Calculated properties

Formula, Space group, Functional, Mean I–neighbor distance (4 nearest neighbors) [Å]
ordered KCaI2.5Br0.5, "P1, No. 1", HSE06, 3.359
Cl3 I3 In1 Na3, "P1, No. 1", r2SCAN, 3.221
Cl1 I5 In1 Na3, "P1, No. 1", r2SCAN, 3.187
iodine dioxide fluoride (IO2F), "Cc, No. 9", rVV10, 1.980
Br5 Ca1 I1 In2 Pb1, "P1, No. 1", r2SCAN, 3.344